When KPtF6 (R-3) is calculated with r²SCAN (remark: elastically unstable), the density is 5.03 g/cm³.
When Ba2RhPd3As4 (P-4m2) is calculated with r²SCAN, the density is 7.88 g/cm³.
When Zr2O (P4_2/mnm) is calculated with r²SCAN (remark: elastically unstable), the density is 6.85 g/cm³.
We ran r2SCAN+rVV10 on In4GeS3 (Pmmn) and found that its density is 5.13 g/cm³.
We ran r²SCAN on CoPt (Pmma) and found that its density is 15.8 g/cm³. In experiments on CoPt (phase not stated), the density is 15.7 g/cm³ (X-ray density).
When MnTiF6 (manganese hexafluorotitanate) (Fm-3m) is calculated with r2SCAN+U, the density is 2.87 g/cm³. In experiments on MnTiF6 (VF3 type, R-3c), the density is 3.09 g/cm³ (powder, X-ray density).
When NpCu2Ge2 (I4/mmm) is calculated with r²SCAN, the density is 9.85 g/cm³.
We ran r²SCAN on Sr2ZnGa4Al3 (P-4m2) and found that its density is 4.76 g/cm³.
We ran r²SCAN on Li2P2S6 (C2/m) and found that its density is 2.10 g/cm³.
We ran r²SCAN on RbAl(SeO4)2 (P-3m1) and found that its density is 3.46 g/cm³.
When SrScBS4 (P2_1/m) is calculated with r²SCAN, the density is 3.23 g/cm³.
When K3W2Cl9 (potassium nonachloroditungstate(III)) (P6_3/m) is calculated with r2SCAN+U+rVV10, the density is 3.80 g/cm³.
When SrIrZnSn2 (P4/nmm) is calculated with r²SCAN, the density is 8.28 g/cm³.
When TiO(SO4) (Pnma) is calculated with r²SCAN, the density is 2.76 g/cm³. In the lab, TiO(SO4) (orthorhombic, Pmn21) shows a density of 2.96 g/cm³.
When AgGa2Sn (C2/c) is calculated with r²SCAN, the density is 7.31 g/cm³.
We ran r²SCAN on Sr2Ni4SnSb3 (P-4m2) and found that its density is 7.23 g/cm³.